Simulation summary

Formula & Symmetry & Case & Method & Remark & Result \\
\hline
Ca3Ag2Zn & P4/mmm & (101) surface, 6.9 Å film & DFT (PBEsol) & doubtful & density of states within about 0.2 eV of the Fermi energy 0.687 states/eV per atom \\
BiYSe(100) & P4/nmm & film 10.6 angstroms in thickness & AM05 & doubtful & density of states within about 0.2 eV of the Fermi energy 0.391 states/eV per atom \\
B19 MoRh & Pmma & - & optB88-vdW & - & density of states within about 0.2 eV of the Fermi energy 0.807 states/eV per atom; ⟨vF⟩ 5.077 10⁵ m/s \\
AuPdSrSi2(100) & I-4m2 & film 8.7 angstroms in thickness & DFT-LDA & - & density of states within about 0.2 eV of the Fermi energy 0.585 states/eV per atom \\
NiRuSi(100) & Pnma & film 8.2 angstroms in thickness & HSE06 hybrid DFT & - & density of states within about 0.2 eV of the Fermi energy 0.562 states/eV per atom \\
Cu2AgPt(110) & P4/mmm & film 7.9 angstroms in thickness & r²SCAN+SOC & doubtful & density of states within about 0.2 eV of the Fermi energy 0.485 states/eV per atom \\
GaAu2Mn(110) & Fm-3m & film 6.7 angstroms in thickness & optPBE-vdW & - & density of states within about 0.2 eV of the Fermi energy 0.481 states/eV per atom; near-EF spin polarization -21.86 %; largest on-site spin moment 3.973 μB \\
ULiN2(001) & I41/amd & film 13.8 angstroms in thickness & DFT-LDA & - & density of states within about 0.2 eV of the Fermi energy 1.147 states/eV per atom; near-EF spin polarization 90.85 %; largest on-site spin moment 0.925 μB \\
Zn7Ir3(100) & C2/m & film 6.7 angstroms in thickness & HSE06 hybrid DFT & - & density of states within about 0.2 eV of the Fermi energy 0.225 states/eV per atom \\
Ca2Pt2GaSn3 & Cm & - & optPBE-vdW & - & density of states within about 0.2 eV of the Fermi energy 0.336 states/eV per atom \\
β-Cu4Ti(001) & - & film 6.4 angstroms in thickness & r2SCAN meta-GGA & - & density of states within about 0.2 eV of the Fermi energy 0.499 states/eV per atom \\
CuIr2Nb & I4/mmm & - & r²SCAN+SOC & - & density of states within about 0.2 eV of the Fermi energy 0.550 states/eV per atom; ⟨vF⟩ 4.776 10⁵ m/s \\
NiMnSTe & R3m & 2D sheet, 3L & r2SCAN meta-GGA & doubtful & density of states within about 0.2 eV of the Fermi energy 0.435 states/eV per atom; near-EF spin polarization 37.90 %; largest on-site spin moment 4.102 μB \\
ZnAgYLa & P4mm & - & r²SCAN+SOC & - & density of states within about 0.2 eV of the Fermi energy 0.856 states/eV per atom; ⟨vF⟩ 3.032 10⁵ m/s \\
Ag3Cu7 & Pmmm & (110) surface, 8.1 Å film & r2SCAN meta-GGA & doubtful & density of states within about 0.2 eV of the Fermi energy 0.289 states/eV per atom \\
SnNiSb(0001) & R-3m & film 14.1 angstroms in thickness & rMS-RPBEl & - & density of states within about 0.2 eV of the Fermi energy 0.573 states/eV per atom \\
Pd2La2Ge(101) & P4/mbm & film 10.6 angstroms in thickness & vdW-DF3-opt1 & - & density of states within about 0.2 eV of the Fermi energy 0.579 states/eV per atom \\
TiTaSi2(11-20) & R-3m & film 3.6 angstroms in thickness & BLYP & - & density of states within about 0.2 eV of the Fermi energy 0.660 states/eV per atom \\
Ni2Fe & I4/mmm & - & DFT (PBEsol) & - & density of states within about 0.2 eV of the Fermi energy 0.815 states/eV per atom; ⟨vF⟩ 3.648 10⁵ m/s; near-EF spin polarization -52.17 %; largest on-site spin moment 2.570 μB \\
NiVGe(001) & Pnma & film 10.5 angstroms in thickness & OFR2 & - & density of states within about 0.2 eV of the Fermi energy 0.831 states/eV per atom \\
Al4Cu2Co(010) & Cm & film 5.5 angstroms in thickness & DFT-LDA & - & density of states within about 0.2 eV of the Fermi energy 0.606 states/eV per atom; near-EF spin polarization -12.74 %; largest on-site spin moment 0.604 μB \\
AlCu3Ag4 & R3m & - & HSE06 hybrid DFT & - & density of states within about 0.2 eV of the Fermi energy 0.227 states/eV per atom \\
Ru3Rh3Co & R3m & (11-20) surface, 4.0 Å film & DFT (PBEsol) & - & density of states within about 0.2 eV of the Fermi energy 1.459 states/eV per atom; near-EF spin polarization -3.23 %; largest on-site spin moment 1.932 μB \\
Ca3Sr4 & I4/mmm & - & DFT (PBEsol) & - & density of states within about 0.2 eV of the Fermi energy 1.341 states/eV per atom; polycrystalline shear modulus in the Voigt-Reuss-Hill approximation 6.35 GPa; isotropic Young's modulus in the Voigt–Reuss–Hill (VRH) scheme 16.54 GPa; elastic stiffness c11 15.37 GPa; elastic stiffness c12 13.80 GPa; elastic stiffness c13 12.72 GPa \\
BiSn4Te5(110) & I4/m & film 14.1 angstroms in thickness & r²SCAN+SOC & doubtful & density of states within about 0.2 eV of the Fermi energy 0.258 states/eV per atom \\
Sn2Al3FeY3 & P-62m & - & DFT (PBEsol) & - & density of states within about 0.2 eV of the Fermi energy 0.453 states/eV per atom; polycrystalline shear modulus in the Voigt-Reuss-Hill approximation 56.89 GPa; isotropic Young's modulus in the Voigt–Reuss–Hill (VRH) scheme 139.0 GPa; elastic stiffness c11 134.2 GPa; elastic stiffness c12 46.37 GPa; elastic stiffness c13 57.99 GPa \\
MoTiN(110) & I41md & film 7.4 angstroms in thickness & DFT-LDA & - & density of states within about 0.2 eV of the Fermi energy 0.886 states/eV per atom \\
LiRuO3 & R3c & (11-20) surface, 7.5 Å film & r2SCAN meta-GGA & - & density of states within about 0.2 eV of the Fermi energy 0.497 states/eV per atom \\
AgRh2Sr6(10-11) & P-31m & film 9.5 angstroms in thickness & r2SCAN meta-GGA & - & density of states within about 0.2 eV of the Fermi energy 0.601 states/eV per atom \\
ZnSc2(100) & I4/mmm & film 8.1 angstroms in thickness & HISS & - & density of states within about 0.2 eV of the Fermi energy 0.698 states/eV per atom \\
ordered Hf0.5Zr0.5N(11-20) & P-6m2 & film 9.4 angstroms in thickness & optB88-vdW & - & density of states within about 0.2 eV of the Fermi energy 0.460 states/eV per atom \\
PtFeO2 & - & (11-20) film, about 8 Å thick (on the ordered crystal's own axes), with Co for the outermost Fe & r2SCAN meta-GGA & doubtful: the cells may be in different spin or electronic states, so their differences needn't come from the stated change & density of states within about 0.2 eV of the Fermi energy 0.550 states/eV per atom; near-EF spin polarization 21.00 % \\